DFT results

Q: What does G0W0+BSE give for AlO6Pb2Ta (space group P4/mmm) (in the Pb2FeTaO6 lattice)?
A: The R(589 nm) is 19.09 % and the index of refraction n for 589 nm light is 2.552.

Task: estimate the rev-vdW-DF2 result for GeNiOS (space group P4/nmm).
Answer: R(589 nm) 37.31 %, index of refraction n for 589 nm light 2.064, imaginary part of the refractive index at 589 nm 1.944, index of refraction n for 193 nm light 1.906 and imaginary part of the refractive index at 193 nm 0.964

Q: What does GAM give for KRuBi2O6 (space group R3) (-3.6% biaxial strain in the (0001) plane) (remark: doubtful)?
A: The R(589 nm) is 23.72 %, the index of refraction n for 589 nm light is 2.453, the imaginary part of the refractive index at 589 nm is 0.970, the index of refraction n for 193 nm light is 1.379 and the imaginary part of the refractive index at 193 nm is 1.591.

Q: What does WC give for YSc2Au3 (space group P4/mmm)?
A: The R(589 nm) is 37.99 %, the index of refraction n for 589 nm light is 1.600, the imaginary part of the refractive index at 589 nm is 1.887, the index of refraction n for 193 nm light is 1.427 and the imaginary part of the refractive index at 193 nm is 2.385.